DFT results

Crystal & Case & Method & Remark & S 2p3/2 core-level binding energy relative to E$_F$ (calibrated against one experimental peak) [eV] \\
\hline
pristine cobalt (0001) substrate & S atom (bonded to 2 H, and to 2 Co of the surface) of intact adsorbed H2S, 1.19 nm⁻² coverage & RPBE ΔSCF on r2SCAN+rVV10 geometries & at best metastable, as a reacted form is lower & 163.98 \\